Calculated properties

Compound & Case & Method & Remark & Magnitude of the energy change of the defect from one domain to the other [eV] \\
\hline
Si in place of Hf at the 180° domain wall on (010) in polar orthorhombic (Pca21) HfO2 & with the tetragonal pattern kept and the polar layers in register, at +1% biaxial strain across the polar axis, charge 0, defect at (0, 0, 0) of the non-polar parent's cell, one defect per 53 Å² of wall & r2SCAN+rVV10 & not checked against measurements & 0.000 \\
O_i at the (100) 180° domain wall in Pca2₁ HfO$_{2}$ & with the tetragonal pattern reversed and the polar layers in register, charge -2, defect at (0, 0, 0.5) of the non-polar parent's cell, one defect per 51 Å² of wall & PBEsol on r2SCAN+rVV10 geometries & not checked against measurements; the interstitial leaves its cage as the wall passes; the defect changes its form as the wall passes; uncorrected for its images' field, which can attract the wall & 0.001 \\